- KNO3 phase IV (space group Pnma): r2SCAN net spin moment 0.00 μ_B/atom
- Ga2GeWN4 (space group P3m1, trigonal): r2SCAN net spin moment 0.00 μ_B/atom
- MgCuZn3 (space group R3m, rhombohedral): r2SCAN net spin moment 0.00 μ_B/atom
- Fe6Rh2Pt (space group P-3m1): r2SCAN net spin moment 2.30 μ_B/atom
- Mn3S4 (space group Cmmm, orthorhombic): r²SCAN+rVV10 net spin moment 0.00 μ_B/atom
- SrI2Br4 (space group I41/a, tetragonal): r²SCAN+rVV10 net spin moment 0.00 μ_B/atom
- Mn4Ni2Pt2B (space group P4/mmm, tetragonal): r2SCAN net spin moment 1.89 μ_B/atom
- Ta3Au2Se (space group P4/nmm, tetragonal): r²SCAN+rVV10 net spin moment 0.00 μ_B/atom
- Ti2SnO6 (space group P-31m, trigonal): r²SCAN+rVV10 net spin moment 0.00 μ_B/atom
- Ga2MoSe6 (space group P1, triclinic): r²SCAN+rVV10 net spin moment 0.00 μ_B/atom
- Mg2BeSiBPN6 (space group P1, triclinic): r2SCAN net spin moment 0.00 μ_B/atom
- inverse Heusler Mn2CoSi (space group F-43m, cubic): r2SCAN net spin moment 0.75 μ_B/atom
- ScGaO2 (space group P-1, triclinic): r2SCAN net spin moment 0.00 μ_B/atom
- GaGeSb (space group Imma, orthorhombic): r²SCAN+rVV10 net spin moment 0.00 μ_B/atom
- HfWRu (space group Cmmm, orthorhombic): r2SCAN net spin moment 0.00 μ_B/atom
- Na2SrSn (space group Pmmn): r2SCAN net spin moment 0.00 μ_B/atom
- SrCrSi (space group P4/nmm, tetragonal): r2SCAN net spin moment 0.00 μ_B/atom
- BiCoMn2O6 (space group P2/c, monoclinic): r²SCAN+U+rVV10 net spin moment 0.70 μ_B/atom
- Cu4MgO5 (space group C2/c, monoclinic): r2SCAN net spin moment 0.00 μ_B/atom
- CaLaMgTaO6 (space group P21, monoclinic): r²SCAN+U net spin moment 0.00 μ_B/atom
- GeTaSe4 (space group Cmc21, orthorhombic): r²SCAN+rVV10 net spin moment 0.00 μ_B/atom
- MnHfN2 (space group I41/amd, tetragonal): r²SCAN+U net spin moment 0.00 μ_B/atom
- Zr3CoZn (space group I4mm): r2SCAN net spin moment 0.32 μ_B/atom
- CuBe2WN3 (space group R3m, rhombohedral): r2SCAN net spin moment 0.00 μ_B/atom